DFT (r2SCAN) gives the (100) surface of Ag8 O27 Ru8 (#1) a surface energy of 0.72 J/m².

DFT (r2SCAN) gives the (110) surface of L21 Pd2MnIn a surface energy of 1.20 J/m².

DFT (r2SCAN) gives the (11-23) surface of ScHfVAl3 (R3m) a surface energy of 1.82 J/m².

DFT (r2SCAN) predicts that the (100) surface of Cd1 Ga2 N4 Sn1 (#82) has a surface energy of 1.76 J/m².